{"formula": "zirconium–lead neutral-atom pair in isolation", "case": "lowest-energy electronic state found", "xc": "scalar-relativistic r2SCAN", "HOMO level at 1.4 Å separation [eV]": -3.69, "HOMO level at 1.5 Å separation [eV]": -4.25, "HOMO level at 1.6 Å separation [eV]": -4.20, "HOMO level at 1.8 Å separation [eV]": -3.98, "HOMO level at 2 Å separation [eV]": -3.86, "HOMO level at 2.2 Å separation [eV]": -4.34}
{"formula": "krypton–gold neutral-atom pair in isolation", "case": "lowest-energy electronic state found", "xc": "scalar-relativistic r2SCAN", "HOMO level at 1.4 Å separation [eV]": -3.60, "HOMO level at 1.5 Å separation [eV]": -3.73, "HOMO level at 1.6 Å separation [eV]": -3.88, "HOMO level at 1.8 Å separation [eV]": -4.20, "HOMO level at 2 Å separation [eV]": -4.57, "HOMO level at 2.2 Å separation [eV]": -4.93}